Computed values

Crystal & Symmetry & System & Theory & Remark & Result \\
\hline
HCOOH* on Ir(211) with C5H5 preadsorbed at 1.6 nm⁻² & - & supercell area of 1.82 nm² & optB88-vdW//rev-vdW-DF2 & the same calculation in rev-vdW-DF2 missed its lab check on clean surfaces & adsorption energy (negative if bound) -1.08 eV \\
wurtzite CdS & P63mc & Mn on Cd's site, with the pure elements as reservoirs & r²SCAN+rVV10 with HSE06 band edges & not checked against measurements & formation energy with Fermi level in mid gap -0.66 eV; most stable charge with Fermi level in mid gap 0.00 e \\
SiI2CH3 adsorbed on the ScSi (010) face terminated by scandium and silicon (c axis shortest, b axis longest) & - & - & r²SCAN+rVV10//rev-vdW-DF2 & the same calculation in rev-vdW-DF2 missed its lab check; some starts fell apart, so it may be short-lived & formation energy (against CH4(g), SiH4(g), HI(g) and H2(g)) -3.72 eV \\
the reaction AlH3Cl* → AlH2Cl* + H* on Al/Ru-terminated RuAl(110) & - & - & harmonic transition-state theory on RPBE//rev-vdW-DF2 & - & log10 of the backward rate constant in s⁻¹ (300 °C, per site at unit coverages) 3.1 \\
Al2Cu & I4/mcm & C16 structure, (011)[11-1] shear, all other stress components relaxed & r2SCAN & not checked against measurements & engineering shear strain at the peak stress 22.6 % \\
decomposition of SiH2Cl2* to SiHCl2* + H* over silicon-terminated TaSi2(10-12) with preadsorbed iodine (6.5 atoms/nm²) & - & supercell area of 1.53 nm² & r²SCAN+rVV10//rev-vdW-DF2 & the same calculation in rev-vdW-DF2 missed its lab check on clean surfaces' barriers; the barrier may be too high, as the path starts above the reactants' lowest state; the layer rearranges into a higher form than its reference, and a lower one may exist; the search may have missed a lower arrangement of the layer; it binds differently on the clean surface & energy of the transition state less that on the clean surface, both relative to the gas 3.42 eV \\
reaction Ni(CH2CHCH2)Cp(g) + 4 SiH2I2(g) → NiSi2(s) + CpH(g) + 2 SiI4(g) + 3/2 C2H2(g) + 9/2 H2(g) & - & - & r²SCAN+rVV10//rev-vdW-DF2 & this method missed its lab check, putting depositions too far uphill & electronic reaction energy 1.89 eV; reaction free energy with each gas at 1 bar (200 °C) -0.49 eV; reaction free energy with each gas at 1 bar (300 °C) -0.92 eV; reaction free energy with each gas at 1 bar (400 °C) -1.35 eV \\
clean (110)-oriented AlAs surface & - & reaction H2S(g) → SH* + H* (dissociative adsorption; SH goes to the Al atom and H to the As atom) at two bonded surface atoms (bare Al and bare As), cell area 1.36 nm² & transition-state theory on HSE06-D3(BJ)//r²SCAN+rVV10 & r2SCAN+rVV10 missed its lab check on barriers & log10 of the rate of crossing the barrier in s⁻¹ (from the gas at 1 Torr, per free site, 400 °C) 4.2; log10 of the rate of crossing the barrier in s⁻¹ (from the gas at 1 Torr, per free site, 550 °C) 4.0; log10 of the rate of crossing the barrier in s⁻¹ (from the gas at 1 Torr, per free site, 700 °C) 3.8; log10 of the rate constant of crossing the barrier in s⁻¹ (from the adsorbed state, 400 °C) 6.7; log10 of the rate constant of crossing the barrier in s⁻¹ (from the adsorbed state, 550 °C) 7.9; log10 of the rate constant of crossing the barrier in s⁻¹ (from the adsorbed state, 700 °C) 8.8 \\